Calculated properties

Q: What does r2SCAN + transition-state theory with a kT/h prefactor give for an undercoordinated C atom with three Si neighbours near the interface of 4H-SiC/SiO2 on the polar faces of the 4H-SiC (0.8 Å into the 4H-SiC from interface 2, the C face, (000-1), of 4H-SiC against SiO2, total charge +1, reaction: among the atoms of C-H + H on an anion, a step that breaks O-H and forms C-H) (remark: one path at one site in one model; a more direct path may be much lower; the reactants have a lower arrangement; the same calculation in HSE06 missed its lab check)?
A: The base-10 logarithm of the zero-point-corrected forward rate in s⁻¹ at 125 °C is -3.0 and the base-10 logarithm of the zero-point-corrected forward rate in s⁻¹ at 400 °C is 3.8.

Q: What does a mean-field microkinetic model on rev-vdW-DF2 (worse than guessing on published processes) give for thermal-mode ALD W on W(110) (precursor: WF6, co-reactant: SiH4) (doses: 10 Pa for 2 s then 100 Pa for 10 s, with 5 s purges) (remark: this model missed its lab check; some by-products' volatility is assumed; self-limited growth)?
A: The net per-cycle W growth at 200 °C is 11 atoms/nm², the net per-cycle W growth at 300 °C is 11 atoms/nm² and the net per-cycle W growth at 400 °C is 11 atoms/nm².

Task: estimate the RPBE result for O diffusion along the coincidence interface of Cu(001) with TiN(001) (matched at 13:9 surface cells, rotated by 33.7°, TiN strained by 1.5% and 1.5%) (remark: the same calculation in r2SCAN missed its lab check; an idealized interface).
Answer: ΔE_seg (reference: most stable solute site in bulk Cu, negative = segregation favored) -1.94 eV

Q: What does r²SCAN give for an In atom (bonded to 4 O; 3.77 Å from the defect) at interstitial H (charge +1; as a hydroxyl; nearest metals Zn at 2.3 Å, In at 2.4 Å, In at 2.4 Å, In at 2.6 Å and In at 3.7 Å) in amorphous ternary oxide containing indium and zinc in a mole ratio of 5 to 1 (remark: not checked against measurements; a learned potential made the glass; without the cell's charged background, about 0.2 eV higher per unit of positive charge; with the core hole its sign may differ)?
A: The initial-state In 1s core-level binding energy shift relative to the In average in the defect-free film is 0.25 eV and the defect-induced initial-state shift in the In 1s binding energy of the same atom is 0.07 eV.

Task: estimate the rev-vdW-DF2 result for CH3CH2O adsorbed on Ru(0001) precovered with 2.9 PF3 per nm² (1.02 nm² cell).
Answer: net adsorbate charge (Bader partitioning of the electron density) -0.41 e, work-function difference between the surface with and without the adsorbate -0.51 eV and harmonic ν_max of the adsorbate 3021 1/cm

Task: estimate the r2SCAN with HSE06 band edges result for Gd on Ga's site in Ga7AlAs8 (F-43m) (an ordered alloy, on the 24g site with 4 As neighbours at a mean 2.46 Å).
Answer: stable dopant charge state q (the only one) 0.00 e

Task: estimate the r2SCAN on r2SCAN+rVV10 geometries result for a surface Ru atom (bonded to H, 6 Al and 4 Ru; level with the adsorbate-free surface's top heavy atom) beside intact adsorbed (2,4-dimethylpentadienyl)(ethylcyclopentadienyl)ruthenium on bare RuAl(110) (coverage 1.00 per nm²) (remark: partly dissociated, with a bond stretched by over 18%).
Answer: net Bader charge of the ruthenium atom in the ground state -1.83 e and Ru Bader charge (core-hole state, incl. hole charge) -1.65 e

Q: What does r²SCAN give for substitutional K on the W site in amorphous W39Si23N38 (average over sites) (remark: not checked against measurements; a learned potential made the glass)?
A: The substitution energy relative to bulk K and bulk W is 2.51 eV.